crystal	space group	method	result
Pd$_3$Au$_3$Te$_8$	R-3m, no. 166	r2SCAN+rVV10	unscreened Drude plasma frequency ħω_p 3.03 eV; lowest plasmon energy ħω_pl 15.97 eV; negative of the ratio of the real to the imaginary part of the permittivity at 633 nm 0.09; total solar absorptance of an opaque surface 40 %; fraction of daylight transmitted by a 10-nm-thick film 29 %; hyperbolic bandwidth 0.00 eV
Y2Zn2In	Cmmm	DFT (r2SCAN)	unscreened Drude plasma frequency ħω_p 4.29 eV; lowest principal unscreened plasma frequency 3.64 eV; lowest plasmon energy ħω_pl 12.81 eV; negative of the ratio of the real to the imaginary part of the permittivity at 633 nm 0.07; total solar absorptance of an opaque surface 43 %; fraction of daylight transmitted by a 10-nm-thick film 34 %